Calculated properties

crystal	system	method	remark	result
silylated SiO₂ (α-cristobalite, (101) face) with 2.4 –OSi(CH₃)₃ and 2.4 residual OH per nm²	O atom (in C5H10O2; bonded to H and C; accepting an H bond from O) of reacted tBuCOOH (turned into C6H13O2 (with CH3 from the slab, on Si)), surface coverage 0.61 nm⁻²	r2SCAN+rVV10	one of several forms of this termination; other products may be lower	O-H bond distance 0.97 Å; O-C bond distance 1.44 Å; H···A contact length of the accepted hydrogen bond (D = O) 1.73 Å; Δz above the uppermost heavy atom of the adsorbate-free surface -0.8 Å
EtOH adsorbed on amorphous Al2O3 with 7.2 F per nm²	coverage 0.90 per nm², intact	r2SCAN+rVV10	not checked against measurements; one small patch, and a learned potential made the glass; the surface is metastable, as it has a lower form	adsorption energy (negative if bound) -1.70 eV
180° domain boundary on (213̄0) in wurtzite Al₀.₂₅₀Ga₀.₇₅₀N	kinked IDB*, kink spacing 2½ cells, migrating by kink motion, single random configuration of 216 sites	PBEsol on r2SCAN+rVV10 geometries	not checked against measurements	domain wall formation energy per unit area 350 mJ/m²
elementary step CHNH₂* → CNH₂* + H* at the Hf/N-terminated (100) surface of HfN	-	harmonic transition-state theory on RPBE//rev-vdW-DF2	the program warned about an electronic state	log10 k_fwd (s⁻¹) at 200 °C -0.4; log10 k_fwd (s⁻¹) at 300 °C 1.9; log10 k_fwd (s⁻¹) at 400 °C 3.6; lg(k_rev/s⁻¹) at 300 °C, site-normalised, unit coverages 5.0
gaseous Ru(C6H6)(chd)	name: (benzene)(1,3-cyclohexadiene)ruthenium	binary-encounter-Bethe (BEB) theory on Hartree-Fock orbitals with an ωB97M-V threshold	not checked against measurements; Hartree-Fock's electronic state may differ from DFT's	electron-impact TICS at 8 eV 0.344 Å²; electron-impact TICS at 10 eV 1.41 Å²; electron-impact TICS at 12 eV 3.13 Å²; electron-impact TICS at 15 eV 6.66 Å²; electron-impact TICS at 20 eV 13.3 Å²; electron-impact TICS at 30 eV 23.2 Å²
reaction 2 RuAl(s) + AlH(CH3)2(g) → Ru2Al3(s) + 1/4 C(s) + 7/4 CH4(g)	-	optB88-vdW//rev-vdW-DF2	this method missed its lab check, putting depositions too far uphill	ΔE_elec of reaction -2.22 eV; Δ_rG at 200 °C, p_i = 1 bar for every gas -2.17 eV; Δ_rG at 300 °C, p_i = 1 bar for every gas -2.18 eV; Δ_rG at 400 °C, p_i = 1 bar for every gas -2.19 eV
TiCl₄ on clean RuO₂(110)	coverage 0.85 per nm², reacted: split into TiCl2 (on O and Ru) and 2 × Cl (on Ru), 2 Ti-Cl bonds opened	rev-vdW-DF2	the same calculation in r2SCAN+rVV10 missed its lab check; other products may be lower	reactive adsorption energy relative to the gas-phase molecule (negative = exothermic) -3.05 eV
Si(110):F (1 F per top Si)	etch step (*Si)SiF3 + *Si-F → *Si-*Si + SiF4(g) (SiF4 leaving, with a neighbour's F; once the site has reacted with 2 F2), cell area 1.25 nm²	RPBE//r2SCAN+rVV10	r2SCAN+rVV10 missed its lab check on desorption; may include the relief of strain in an etched pit	reaction energy (products separated) -2.61 eV; E_des of the gaseous product -0.45 eV
adsorbed N₂H₄ on amorphous InGaZnO₄ at an OH coverage of 6.9 groups per nm²	molecular adsorption, coverage 0.86 nm⁻²	RPBE-D3//r2SCAN+rVV10	not checked against measurements; one small patch, and a learned potential made the glass; the surface is metastable, as it has a lower form	adsorption energy (negative if bound) -1.20 eV
Br⁻ production by DEA to gas-phase RuCl₂Br₂ with RuCl₂Br as the neutral fragment	-	B2GP-PLYP-D3(BJ)//ωB97X-D3(BJ)	not checked against measurements	thermochemical onset at 0 K -0.98 eV
(100) face of bare copper	ordered monolayer of the phosphonic acid C11H25O3P (R-PO(OH)2 → RPO3H* + ½ H2, R = undecyl)	rev-vdW-DF2	this kind of calculation missed its lab check; at one density or more, a proton has passed between the heads, so the equation gives their average form	packing density with the lowest energy per molecule among 3.94, 4.51 and 5.26 4.51 molecules/nm²
surface step CHCHCHCHCO* + O* → CCHCHCHCO* + OH* on the (0001) face of cobalt	-	r2SCAN+rVV10//rev-vdW-DF2	the same calculation in rev-vdW-DF2 missed its lab check	activation energy relative to the separately adsorbed reactants 1.06 eV
gas-phase dissociative electron attachment e⁻ + CuCp(CNMe) → Cu(CNMe)⁻ (as loosely held pieces) + Cp	CNMe: methyl isocyanide	r2SCAN-D4//ωB97X-D3(BJ)	not checked against measurements	thermochemical onset at 0 K 3.20 eV
the aqueous cleavage of the Ge-Ge bond of GeH(GeH3)F-GeH3 (a cluster model of germanium) by HF	3 further explicit waters, etchant at 1 mol/L, associative path	ωB97M-V/SMD//B3LYP-D4	this method missed its lab check	ΔE_elec of the product complex vs. separated reactants -36.1 kJ mol⁻¹
Ru (hcp) sigma-7 (213̄0)[0001] symmetric tilt boundary containing O	areal solute density 1/0.61 nm⁻²	PBEsol	only its sign in r2SCAN was checked against measurements; the host has moments that may be an artifact	Rice-Wang change in work of separation per solute atom, solute at its most stable site on either fracture surface (negative if embrittling) -2.19 eV
Zn-Hf co-doped wurtzite Al₀.₇₅Sc₀.₂₅N with 4.17% Zn and 4.17% Hf on the cation sites	zero external stress, random alloy modelled by one Al₃₂Sc₁₂Hf₂Zn₂N₄₈ SQS, no domain walls	HSE06	not checked against measurements	elastic tensor component C11 317 GPa; elastic tensor component C12 146 GPa; elastic tensor component C13 131 GPa; elastic tensor component C33 229 GPa; elastic tensor component C44 101 GPa